ZrSrSe₃ (Pnma), +1% uniaxial deformation along [001], cell otherwise fixed / DFT-r2SCAN / conduction-band effective mass 0.57 m₀
C₁₀H₁₂N₂ (P2₁/c) / evGW@r2SCAN / calculated band gap E_g 7.07 eV
VHf₃S₂Se₆ (P3m1) / DFT-HSE06 / calculated band gap E_g 0.00 eV
SnGe₃C₆ (I-4m2) / GFN1-xTB (tight binding) / calculated band gap E_g 0.38 eV